ordered Hf0.125Zr0.125Ti0.75O2 [Pmmm, #47]
functional: DFT (PBEsol)
remark: doubtful: the cell and its end members may not have kept one structure
mixing enthalpy with respect to Immm HfTi3O8 and Immm ZrTi3O8: 0.014 meV per atom